Calculated properties

With r2SCAN, we obtain for Hf₃TaC₄ (R3̄m) a ρ of 13.11 g/cm^3, a cohesive energy Ec of 8.20 eV per atom and a N(EF) of 0.20 per eV per atom. Calculations on ScMg₅Au₄ (Pmn2₁) with r2SCAN yield a ρ of 8.50 g/cm^3, a decomposition energy (negative if stable) of 30 meV/atom, a cohesive energy Ec of 3.21 eV per atom and a N(EF) of 0.39 per eV per atom. With PBE, we obtain for Ge (I4̄3d) a ρ of 5.88 g/cm^3, a decomposition energy (negative if stable) of 231 meV/atom, a cohesive energy Ec of 3.50 eV per atom and a N(EF) of 0.36 per eV per atom. As measured, Ge (diamond cubic, Fd-3m) has a density of 5.323 g/cm³ (293 K). As measured, Ge (diamond structure, Fd-3m) has a cohesive energy of 3.85 eV per atom (single crystal). With r²SCAN+U+rVV10, we obtain for KMnCl4 (P21/c) a ρ of 2.47 g/cm^3 and a decomposition energy (negative if stable) of 63 meV/atom. With r2SCAN, we obtain for LiGaO₂ (P3₁21) a ρ of 4.34 g/cm^3, a decomposition energy (negative if stable) of 104 meV/atom and a cohesive energy Ec of 4.64 eV per atom. When LiGaO2 (orthorhombic, Pna21) is measured, the density is 4.17 g/cm³ (single crystal). With r2SCAN, we obtain for T′-Pr₂CuO₄ (I4/mmm) a ρ of 6.95 g/cm^3 and a decomposition energy (negative if stable) of -15 meV/atom. Calculations on DyTl (Pm3̄m) with PBE yield a ρ of 11.13 g/cm^3, a decomposition energy (negative if stable) of -20 meV/atom and a N(EF) of 0.81 per eV per atom. With PBE+U, we obtain for LiCrO₂ (Fd3̄m) a ρ of 4.19 g/cm^3. Calculations on Rb₄SnO₄ (P1̄) with r2SCAN yield a ρ of 4.29 g/cm^3, a decomposition energy (negative if stable) of -77 meV/atom and a cohesive energy Ec of 3.58 eV per atom. Calculations on CdPbPo₂ (P4̄2₁m) with r²SCAN+rVV10 yield a ρ of 8.70 g/cm^3, a decomposition energy (negative if stable) of 75 meV/atom and a cohesive energy Ec of 2.57 eV per atom. With r2SCAN, we obtain for CaB₆C₂ (Cmmm) a ρ of 2.36 g/cm^3, a decomposition energy (negative if stable) of 153 meV/atom, a cohesive energy Ec of 6.27 eV per atom and a N(EF) of 0.02 per eV per atom. With vdW-DF-cx, we obtain for CsRbO (C2/m) a ρ of 4.19 g/cm^3. Calculations on EuCN₂ (Pnnm) with r²SCAN+rVV10 yield a ρ of 5.16 g/cm^3, a decomposition energy (negative if stable) of 16 meV/atom and a cohesive energy Ec of 5.89 eV per atom. Calculations on Na₂BaVTe₄ (P4̄2₁c) with r2SCAN yield a ρ of 4.70 g/cm^3, a decomposition energy (negative if stable) of 91 meV/atom, a cohesive energy Ec of 3.31 eV per atom and a N(EF) of 0.15 per eV per atom. Calculations on Li₂Ba₂Pt₁₃Ga₂ (C2/m) (no spin) with r2SCAN yield a ρ of 14.61 g/cm^3, a cohesive energy Ec of 5.15 eV per atom and a N(EF) of 0.498 per eV per atom. Calculations on NaLi₂AlH₆ (P1) with r2SCAN yield a ρ of 1.18 g/cm^3, a decomposition energy (negative if stable) of 25 meV/atom and a cohesive energy Ec of 2.48 eV per atom. Calculations on TiSi₂O₆ (P1̄) with r²SCAN+rVV10 yield a ρ of 3.02 g/cm^3 and a cohesive energy Ec of 6.65 eV per atom. With r2SCAN, we obtain for Th₂Co₂AlC (Immm) a ρ of 9.39 g/cm^3, a decomposition energy (negative if stable) of 65 meV/atom, a cohesive energy Ec of 5.74 eV per atom and a N(EF) of 0.59 per eV per atom. With optB86b-vdW, we obtain for W₃TeSe₅ (Cm) a ρ of 9.18 g/cm^3 and a decomposition energy (negative if stable) of 15 meV/atom. With r2SCAN, we obtain for Ti₂ReMn₃ (P6₃/mmc) a ρ of 8.71 g/cm^3, a cohesive energy Ec of 4.63 eV per atom and a N(EF) of 0.829 per eV per atom. With r2SCAN, we obtain for YNiIr4 (P-6m2) a ρ of 15.42 g/cm^3, a decomposition energy (negative if stable) of 41 meV/atom, a cohesive energy Ec of 6.61 eV per atom and a N(EF) of 0.75 per eV per atom. Calculations on Co₂TeO₆ (P2₁2₁2) with r²SCAN+U yield a ρ of 6.26 g/cm^3 and a decomposition energy (negative if stable) of 44 meV/atom. With PBE, we obtain for NbMoBC (Cmcm) a ρ of 8.07 g/cm^3, a decomposition energy (negative if stable) of -42 meV/atom, a cohesive energy Ec of 7.44 eV per atom and a N(EF) of 0.31 per eV per atom. With r2SCAN, we obtain for YNiAl₂Si (Cmmm) a ρ of 4.29 g/cm^3, a decomposition energy (negative if stable) of 140 meV/atom, a cohesive energy Ec of 4.69 eV per atom and a N(EF) of 0.58 per eV per atom. With r²SCAN+rVV10, we obtain for MgZn₂MnTe₄ (I4̄2m) a ρ of 4.95 g/cm^3, a decomposition energy (negative if stable) of 23 meV/atom and a cohesive energy Ec of 2.97 eV per atom. Calculations on KBeP (P6̄m2) with LAK yield a ρ of 2.11 g/cm^3 and a decomposition energy (negative if stable) of 37 meV/atom. Calculations on La₂SnO₂S₃ (C2/m) with PBE yield a ρ of 4.68 g/cm^3, a decomposition energy (negative if stable) of 55 meV/atom and a cohesive energy Ec of 5.45 eV per atom. Experimentally, La2SnO2S3 (orthorhombic) has a density of 5.37 g/cm³ (single crystal, calculated from lattice parameters). With r²SCAN+U, we obtain for FeScF₆ (R3̄) a ρ of 3.18 g/cm^3 and a decomposition energy (negative if stable) of 8 meV/atom. Calculations on POBr₃ (Pnma) with r²SCAN+D4 yield a ρ of 3.39 g/cm^3 and a decomposition energy (negative if stable) of 1 meV/atom. Experiment gives POBr3 (phase not stated) a density of 3.428 g/cm³ (90 K). With PBE, we obtain for LaSbAs (P4/nmm) a ρ of 6.71 g/cm^3, a decomposition energy (negative if stable) of 147 meV/atom, a cohesive energy Ec of 4.20 eV per atom and a N(EF) of 0.89 per eV per atom. Calculations on Ni₄BP (P6̄) with r2SCAN yield a ρ of 7.94 g/cm^3, a decomposition energy (negative if stable) of 10 meV/atom, a cohesive energy Ec of 5.11 eV per atom and a N(EF) of 0.30 per eV per atom. Calculations on CsAlS₂ (C2/c) with PBE yield a ρ of 2.85 g/cm^3 and a cohesive energy Ec of 3.92 eV per atom.